{"formula": "amorphous indium gallium zinc oxide with an atomic ratio of In:Ga:Zn = 1:1:2", "case": "O atom (of a hydroxyl; neighbours Zn at 2.09 Å (which has 4 O), In at 2.16 Å (6 O), In at 2.32 Å (5 O); H at 0.995 Å; 1.0 Å from the defect) at interstitial H (charge +1; as a hydroxyl; nearest metals Zn at 2.5 Å, Zn at 2.5 Å, In at 2.7 Å, In at 2.7 Å and In at 2.7 Å)", "xc": "r2SCAN ΔSCF", "remark": "a learned potential made the glass; includes a lasting rearrangement of the glass; without the cell's charged background, about 0.2 eV higher per unit of positive charge", "O 1s core-level binding energy shift relative to the O average in the defect-free film [eV]": 1.13}
{"formula": "the gas-phase ligand exchange Si(CH3)3(N(CH3)2) + GeH4 → SiH(CH3)2(N(CH3)2) + GeH3CH3", "xc": "ωB97X-D3(BJ)", "R_Si–C (reacting bond in reactant 1) [Å]": 1.87, "Mayer bond index for the Si-C bond that reacts in the first reactant": 1.13, "Hirshfeld partial charge on the Si atom of the first reactant [e]": 0.41, "Ge–H interatomic distance for the bond undergoing reaction in the second reactant [Å]": 1.53, "Mayer bond index for the Ge-H bond that reacts in the second reactant": 0.96, "Hirshfeld charge of the germanium atom in the second reactant [e]": 0.24}
{"formula": "Si–Si bond rupture in aqueous medium with HF2⁻ as the etching species (silicon represented by the cluster SiF3–Si(OH)3)", "case": "3 extra explicit H2O, [etchant] = 1 M, associative pathway", "xc": "r2SCAN-D4/SMD//B3LYP-D4", "remark": "this method missed its lab check", "G(reactant complex) − G(separated reactants) at 25 °C [kJ mol⁻¹]": -8.1, "ΔG(INT1, adduct) at 25 °C relative to separated reactants [kJ mol⁻¹]": -32.4, "Gibbs free energy of TS2 (Si–F bond formation with H transfer) relative to the separated reactants at 25 °C [kJ mol⁻¹]": -10.1, "free energy of intermediate 2 (an adduct) with respect to the isolated reactants at 25 °C [kJ mol⁻¹]": -20.2, "TS3 Gibbs energy relative to the reactant asymptote, Si-Si bond rupture, 25 °C [kJ mol⁻¹]": 41.7, "INT3 free energy at 25 °C referenced to infinitely separated reactants (after bond scission, with a new group on the reaction center) [kJ mol⁻¹]": 27.3}
{"formula": "trigonal Ta2C", "sg": "P-3m1", "case": "Ga impurity, rich limits from the elemental reference phases or the onset of spontaneous vacancy formation, neglecting secondary compound phases", "xc": "RPBE on r2SCAN geometries", "remark": "not checked against measurements", "Ta-rich equilibrium activation enthalpy of interstitial diffusion, with its most stable site as the zero of energy [eV]": 5.55, "C-rich equilibrium activation enthalpy of interstitial diffusion, with its most stable site as the zero of energy [eV]": 6.54}
{"formula": "Si(100)-(2×1), with one NH2 and one H on each dimer, and every NH2 on the same side of the row", "case": "surface Si atom (bonded to 3 Si, and to Ru of the adsorbate; 3.2 Å below the adsorbate-free surface's top heavy atom) beside reacted RuO4 (split into ORu (on Si) and 3 × O (on Si)), coverage 0.85 per nm²", "xc": "PBEsol ΔSCF on r2SCAN+rVV10 geometries", "remark": "its lab check passed, but had no case like this; other products may be lower", "Si 2p3/2 binding energy (referenced to the vacuum level of the adsorbate-free surface, calibrated to one measured line) [eV]": 102.98, "Si 2p3/2 binding energy shift relative to the substrate peak [eV]": -0.40}
{"formula": "monoclinic HfO2", "case": "pair made of a Lu atom occupying a Hf lattice site and an interstitial Cu atom (Lu_Hf–Cu_i), charge 0, atom: Cu with 4 O at 1.89 to 2.38 Å, 3 Hf at 2.60 to 2.83 Å and 1 Lu at 2.70 Å, part of the defect", "xc": "DFT-r2SCAN", "ground-state Bader charge of Cu [e]": 0.63}
{"formula": "reaction TiCp2* → Ti(cyclo[CCHCHCHCH])(Cp)* + H* on Si/Ti-terminated C54-TiSi2(131) (axes a < b < c)", "xc": "harmonic transition-state theory on r2SCAN+rVV10//rev-vdW-DF2", "remark": "the same calculation in rev-vdW-DF2 missed its lab check on barriers; an adsorbate's ring lies on the surface, and has nearly left its metal", "log10(k_1/s⁻¹), forward step, T = 200 °C": 4.3, "log10(k_1/s⁻¹), forward step, T = 300 °C": 5.8, "log10(k_1/s⁻¹), forward step, T = 400 °C": 6.8, "common logarithm of the rate constant of the back reaction in s⁻¹ per site, at 300 °C and unit coverages": 5.0}
{"formula": "(110) face of germanium capped with hydrogen atoms", "case": "reaction GeH3(g) + H* → GeH4(g) (abstraction by a radical) at a surface Ge atom, A = 1.36 nm² per surface cell", "xc": "r2SCAN+rVV10", "remark": "not checked against measurements", "energy of reaction between isolated reactants and isolated products [eV]": -0.58, "reaction energy excluding product desorption (separated reactants to adsorbed products) [eV]": -0.74, "energy of desorption of the gaseous product [eV]": 0.16}
{"formula": "a single Pd adatom on bare TiC(100)", "xc": "transition-state theory on r2SCAN+rVV10", "remark": "this method missed its lab check on barriers", "rate constant k_hop(25 °C) per path, easiest direction [s⁻¹]": 2.8e+07, "rate constant k_hop(100 °C) per path, easiest direction [s⁻¹]": 2e+08, "rate constant k_hop(250 °C) per path, easiest direction [s⁻¹]": 1.9e+09, "rate constant k_hop(400 °C) per path, easiest direction [s⁻¹]": 6.8e+09}
{"formula": "cubic Al", "sg": "Fm-3m", "case": "Sb diffusion via vacancies, Al-site substitutional–vacancy pair, vacancy also on the Al site", "xc": "PBEsol on r2SCAN geometries", "remark": "not checked against measurements", "3D migration barrier [eV]": 0.65, "highest saddle-point energy for solute jumps, relative to the most stable solute–vacancy pair [eV]": 0.35, "solute–vacancy binding energy (positive = attractive) [eV]": 0.31}
{"formula": "*AlHI → *AlH + *I on the Al/Ir-terminated IrAl(110) facet", "xc": "harmonic transition-state theory on rev-vdW-DF2", "remark": "this method missed its lab check on barriers", "common logarithm of the rate constant of the back reaction in s⁻¹ per site, at 300 °C and unit coverages": 8.0}
{"formula": "reaction Al(C2H5)(Cp)* → Al(C2H5)* + (Cp)* on Al/Co-terminated CoAl(110)", "xc": "harmonic transition-state theory on optB88-vdW//rev-vdW-DF2", "remark": "the same calculation in rev-vdW-DF2 missed its lab check on barriers; an adsorbate's ring lies on the surface, and has nearly left its metal", "log10(k_1/s⁻¹), forward step, T = 200 °C": 9.2, "log10(k_1/s⁻¹), forward step, T = 300 °C": 10.0, "log10(k_1/s⁻¹), forward step, T = 400 °C": 10.5}